With HSE06, we obtain for Li8Hf3TiN8 in P-1 a calculated energy gap of 2.68 eV.

With r²SCAN+rVV10, we obtain for LiCd2AlTe4 in Pmn21 a K0 of 35 GPa.

Calculations on Li4Zn3S5 in I-4m2 with r2SCAN yield a shear modulus μ of 36 GPa and a Young modulus of 91 GPa.

With r2SCAN, we obtain for Ta20W4AsS3 in P4mm a calculated density of 15.31 g cm⁻³, an energy above the lowest-energy combination of other phases of 33 meV/atom, an atomisation energy per atom of 7.49 eV per atom and a density of states at the Fermi level of 0.69 per eV per atom.

Calculations on Hf7Pd35Te12 in I4/mmm with r2SCAN yield a ΔEf of -0.64 eV per atom.

With r²SCAN+rVV10, we obtain for K2Zn21Se22 in P-4m2 a K0 of 61 GPa.

With r2SCAN, we obtain for Re3TcC2 in P-3m1 a ΔEf of -0.09 eV per atom.

Calculations on Au5RuSb5BrF36 in P-1 with r²SCAN+rVV10 yield an atomic volume of 15.0 Å³/atom.

With r²SCAN+rVV10, we obtain for CsPaP2 in R-3m a total magnetic moment per atom of 0.00 μB per atom.

Calculations on a (100) slab of Fe5Pt4Au in P4/m with r2SCAN yield a surface energy γ of 2.08 J m-2.

With r²SCAN+rVV10, we obtain for CaMg3Se4 in P4/mmm a K0 of 63 GPa.

Calculations on CrSb2O6 in C2/c with r²SCAN+U yield a K0 of 181 GPa.

Calculations on Na3LiSi3B9 in R-3m with r²SCAN+rVV10 yield an atomic volume of 12.6 Å³/atom.

Calculations on a (11-1) slab of LiGdHg14Be4Se20 in P1 with r²SCAN+rVV10 yield a surface energy γ of 0.45 J m-2.

Calculations on a (101) slab of AgAuSe in P21/m with r2SCAN yield a surface energy γ of 0.28 J m-2.

Calculations on Li5Ru4O12 in P2/m with r2SCAN yield a total magnetic moment per atom of 0.00 μB per atom.